r²SCAN run on MgGaO(BO3) [Pnma], (210) surface finished: ionization potential (IP) = 6.4 eV
r²SCAN run on Ba3Ta6Si4O26 [P-62m], (0001) surface finished: ionization potential (IP) = 5.6 eV
r2SCAN+rVV10 run on ordered Cd0.6Zn0.4Te0.2Se0.8 [Imm2], (100)-oriented surface finished: ionization potential (IP) = 5.9 eV
r2SCAN+rVV10 run on potassium copper antimonide (K2CuSb) [Cmcm], (100)-oriented surface finished: ionization potential (IP) = 1.9 eV
r²SCAN run on LiLaC2N4 [P2_1/m], (001)-oriented surface finished: ionization potential (IP) = 6.4 eV
r²SCAN run on lead hafnium fluoride (Pb2HfF8) [C2/m], (001)-oriented surface finished: ionization potential (IP) = 7.1 eV
r²SCAN run on copper cadmium aluminum sulfide (CuCdAlS3) [C222_1], (110)-oriented surface finished: ionization potential (IP) = 5.3 eV
r²SCAN run on Ca2MgAsN [P21/m], (11-1) surface finished: ionization potential (IP) = 3.2 eV
r²SCAN run on holmium tungsten oxide (Ho2WO6) [P2/c], (013)-oriented surface (remark: 4f levels left out) finished: ionization potential (IP) = 6.6 eV
r²SCAN run on Ba3GeO5 [I4/mcm], (101) surface finished: ionization potential (IP) = 4.3 eV
r2SCAN+rVV10 run on zinc tantalum nitride (Zn2TaN3) [Pmc2_1], (010)-oriented surface finished: ionization potential (IP) = 4.9 eV
r²SCAN run on orthorhombic CaZrO3 [Pnma], (001) surface finished: ionization potential (IP) = 6.1 eV
r²SCAN run on pyrochlore Y2Ge2O7, (211)-oriented surface finished: ionization potential (IP) = 6.0 eV
r²SCAN run on potassium hafnium oxide (K4HfO4) [P-1], (101)-oriented surface finished: ionization potential (IP) = 3.4 eV
r2SCAN+rVV10 run on Ca5Sb2Te2 [Cmce], (100)-oriented surface finished: ionization potential (IP) = 3.9 eV
r²SCAN run on copper cadmium gallium telluride (CuCdGaTe3) [Cm], (010)-oriented surface finished: ionization potential (IP) = 5.0 eV